Simulation summary

A surface Hf atom (bonded to 5 O and N, and to S of the adsorbate; 1.2 Å below the adsorbate-free surface's top heavy atom) beside intact adsorbed EtSH on aminated monoclinic HfO2(001) with 3.8 × 10¹⁴ cm⁻² bridging NH2 and 3.8 × 10¹⁴ cm⁻² bridging OH (coverage 0.95 per nm²) was studied in HSE06 ΔSCF on r2SCAN+rVV10 geometries (remark: its lab check passed, but had no case like this; the surface is metastable, as it has a lower form; less sure for a transition metal in a compound), where its binding energy offset of the hafnium 4f7/2 photoemission peak from the substrate's own peak equals -0.20 eV.